Simulation summary

* Al adatom (single) on Al(111), top layer Al_3Mo in composition: PBEsol (remark: the same calculation in r2SCAN+rVV10 missed its lab check on metal adatoms; the added element's arrangement is assumed) E_ad, free-atom reference (negative for exothermic adsorption) -3.096 eV
* a single Ta adatom on Nb(110): r²SCAN+rVV10 (remark: this method missed its lab check on metal adatoms) E_ad, free-atom reference (negative for exothermic adsorption) -6.357 eV
* single adsorbed gold atom on (0001)-oriented cobalt strained 3% in biaxial tension: RPBE (remark: the same calculation in r2SCAN+rVV10 missed its lab check on metal adatoms) E_ad, free-atom reference (negative for exothermic adsorption) -2.647 eV
* a single Ti adatom on monolayer MoTe2: PBEsol (remark: the same calculation in r2SCAN+rVV10 missed its lab check on metal adatoms; a closer site of lower spin may have been missed) E_ad, free-atom reference (negative for exothermic adsorption) -2.377 eV
* one adsorbed Nb atom on an Ti(0001) substrate: PBEsol (remark: the same calculation in r2SCAN+rVV10 missed its lab check on metal adatoms; the program warned about an electronic state; functionals disagree on its spin) E_ad, free-atom reference (negative for exothermic adsorption) -6.111 eV
* single Co adatom on Ta(110) with Ge in a quarter of its top layer: RPBE (remark: the same calculation in r2SCAN+rVV10 missed its lab check on metal adatoms; a lower site may have been missed; the adatom is metastable, as it's lower once it enters or rearranges the surface; the clean slab's structure differs between functionals; the added element's arrangement is assumed) E_ad, free-atom reference (negative for exothermic adsorption) -4.268 eV
* Sb/NiSi(010) (single adatom, clean surface, Pnma setting with b shortest): RPBE (remark: not checked against measurements; probably depends on the cell's size; the thin slab distorts; the surface is metastable, as it has a lower form) E_ad, free-atom reference (negative for exothermic adsorption) -3.180 eV
* a single Ag adatom on Ru(0001) under 3% of biaxial tension: r²SCAN+rVV10 (remark: this method missed its lab check on metal adatoms) E_ad, free-atom reference (negative for exothermic adsorption) -3.028 eV
* one adsorbed Zr atom on an Ir(100) substrate: r²SCAN+rVV10 (remark: this method missed its lab check on metal adatoms) E_ad, free-atom reference (negative for exothermic adsorption) -8.715 eV
* Fe adatom (single, isolated) on monolayer h-BN: PBEsol (remark: the same calculation in r2SCAN+rVV10 missed its lab check on metal adatoms) E_ad, free-atom reference (negative for exothermic adsorption) -0.567 eV
* individual Ag atom on an uncovered GaAs(110) substrate: r²SCAN+rVV10 (remark: this method missed its lab check on metal adatoms) E_ad, free-atom reference (negative for exothermic adsorption) -1.871 eV
* Au adatom on single-layer 1T-ZrS₂: HSE06+D3(BJ)//r²SCAN+rVV10 (remark: the same calculation in r2SCAN+rVV10 missed its lab check on metal adatoms; the program warned about an electronic state; may depend on the cell and k-mesh) E_ad, free-atom reference (negative for exothermic adsorption) -1.478 eV
* one adsorbed Na atom on an Zn(0001) substrate: RPBE (remark: the same calculation in r2SCAN+rVV10 missed its lab check on metal adatoms) E_ad, free-atom reference (negative for exothermic adsorption) -0.829 eV
* single Co adatom on Cu(111) with Bi in a quarter of its top layer: r²SCAN+rVV10 (remark: this method missed its lab check on metal adatoms; the added element's arrangement is assumed) E_ad, free-atom reference (negative for exothermic adsorption) -3.080 eV
* one adsorbed Ag atom on an Hf(0001) substrate: PBEsol (remark: the same calculation in r2SCAN+rVV10 missed its lab check on metal adatoms) E_ad, free-atom reference (negative for exothermic adsorption) -3.363 eV
* a single Fe adatom on Mo(211): RPBE (remark: the same calculation in r2SCAN+rVV10 missed its lab check on metal adatoms) E_ad, free-atom reference (negative for exothermic adsorption) -4.023 eV